Task: estimate the r2SCAN meta-GGA result for carbon in an interstitial position (Cᵢ) in bixbyite In₂O₃ [Ia-3, cubic] (charge +4).
Answer: on-site spring constant k_min of carbon in the most compliant direction 22.1 eV/Å², C self-force constant in the principal direction of intermediate stiffness 71.2 eV/Å² and on-site IFC of C (stiffest axis) 74.9 eV/Å²